Calculated properties

[rev-vdW-DF2] CH3 adsorbed on Al-terminated γ-TiAl(110) precovered with 4.4 N(CH3)2 per nm², surface cell area 1.37 nm²: shortest interfacial C–Al bond, adsorbate C to surface Al = 2.03 Å, largest C-H bond length inside the adsorbate = 1.10 Å
[r²SCAN+rVV10] isolated slab with 6 metal-atom layers built from bulk P21/c Hf0.5Zr0.5O2 in the (-111) orientation, alternating Hf/Zr cation planes, unpassivated, 1 Zn_Hf + 1 V_O per 44 Å² surface cell, dopants in the top cation layer (remark: not checked against measurements): dissolution energy of wurtzite ZnO in the host, releasing monoclinic HfO2 = 0.357 eV per Zn, vacuum-level step change ΔΔE_vac (doped minus undoped, dopant side minus opposite side) = 0.11 eV
[r²SCAN+rVV10] ZrO2 (polar orthorhombic, No. 29) doped with Ge and Sn on 6.25% and 6.25% of the cation sites respectively, stress-free, single Zr28Ge2Sn2O64 special quasirandom structure, collective polarization reversal through the nonpolar tetragonal intermediate (remark: not checked against measurements; the path passes a structure below both polar states): ferroelectric switching energy barrier = 17.9 meV per formula unit
[DFT-PBEsol] Fe_6 cluster on monolayer WS2, lowest-lying isomer found, unreacted with the support (remark: the same calculation in r2SCAN+rVV10 missed its lab check): energy released per atom when isolated adatoms aggregate into the cluster (positive if exothermic) = 1.09 eV, adatom detachment energy (one atom, final state an isolated adatom) = 2.07 eV, formation energy per atom relative to the bulk metal = 2.00 eV, per-atom atomization energy of the supported cluster, to free atoms and the bare surface = 3.66 eV
[RPBE ΔSCF on r²SCAN+rVV10 geometries] bare (0001)-oriented cobalt surface, F atom (bonded to C; one of 3 alike) of intact adsorbed CF3COOH, θ = 1.19 nm⁻² (remark: not checked against measurements): F 1s BE shift (after adding the work function of the surface without adsorbates, reference: F attached to C in CF3COOH vapor) = -2.07 eV
[ωB97X-D3(BJ)] gaseous Pt(CO)2(py)⁺, doublet, cation of: dicarbonyl(pyridine)platinum: highest Hirshfeld spin population on one carbonyl ligand = 0.11, Hirshfeld spin density on the pyridine ligand = 0.07
[LAK on r²SCAN geometries] amorphous oxide of Ga and Zn in the atomic ratio 1:5, Ga atom (bonded to 4 O; 3.61 Å from the defect) at an O vacancy holding one H (charge +1; as H on metal; the missing O was bonded to 4 Zn; nearest metals Zn at 1.9 Å, Zn at 2.0 Å, Zn at 2.0 Å, Zn at 2.4 Å and Zn at 3.1 Å) (remark: such values missed their lab check; a learned potential made the glass): ⁷¹Ga quadrupole coupling constant (C_Q) = -13.2 MHz
[harmonic transition-state theory on RPBE//rev-vdW-DF2] splitting of RhCl(CO)2* into RhCl(CO)* and CO* on the (111) face of rhodium with preadsorbed aluminum at 11.9 × 10¹⁴ cm⁻², surface cell area 1.01 nm² (remark: a bond is so stretched that an adsorbate may be little more than its pieces; an adsorbed state may be short-lived; it may split as it lands; the search may have missed a lower arrangement of the layer; may be too fast, as any rise to the separated fragments isn't counted): log10 of the forward rate constant in s⁻¹ at 200 °C = 5.0, log10 of the forward rate constant in s⁻¹ at 300 °C = 6.4, log10 of the forward rate constant in s⁻¹ at 400 °C = 7.3
[rev-vdW-DF2 on r²SCAN+rVV10 geometries] GeSe2 (amorphous), one CO2 molecule, most favorable site in one cell, center to nearest glass atom 3.14 Å before insertion, shortest contact after insertion 3.28 Å for C–Se (remark: not checked against measurements; a learned potential made the glass): ΔE_sol (free gas → dissolved state, negative if exothermic) = -0.38 eV
[DFT-r2SCAN] amorphous oxide with a metal composition of In:Ga:Zn = 1:1:2, Zn atom (bonded to 4 O; 4.00 Å from the defect) at an O vacancy holding two H (charge 0; as two H on metals; the missing O was bonded to 1 Ga and 2 Zn; nearest metals Ga at 1.9 Å, Zn at 1.9 Å, Zn at 2.1 Å, Zn at 3.1 Å and Ga at 3.3 Å) (remark: not checked against measurements; a learned potential made the glass; with the core hole its sign may differ): initial-state Zn 1s core-level binding energy shift relative to the Zn average in the defect-free film = 0.20 eV, initial-state zinc 1s core-electron binding energy minus that of the same atom without the defect = -0.01 eV
[r²SCAN+rVV10] bond-switch-generated a-SiO2 of normal density, one HCl molecule, at rest in the lowest-energy site of one cell, centered 2.74 Å from the nearest atom of the pristine glass, shortest contact H–O 1.74 Å (remark: the glass is a bond-switching model): total Bader charge of the molecule = -0.01 e, bond distance within the molecule = 1.299 Å, maximum displacement d_max of any glass atom = 0.16 Å, strain energy E_strain of the host glass = 0.08 eV
[DFT-HSE06] HfZrO4 [Pc], Sc on Hf's site, polar orthorhombic phase, Hf and Zr in alternate (001) planes, charge +1, spin 1, about C1 symmetry, nucleus: Sc with 7 O at 2.08 to 2.25 Å, part of the defect, 2.15 Å from the atom with the most spin (remark: transition-metal guests' couplings missed their lab check; a lower, rearranged state exists): ⁴⁵Sc hyperfine tensor eigenvalue closest to zero = -11.3 MHz, ⁴⁵Sc A-tensor principal component of intermediate magnitude = -12.3 MHz, ⁴⁵Sc A-tensor principal component of largest magnitude = -12.9 MHz, core contribution to the ⁴⁵Sc Fermi contact term = 1.31 MHz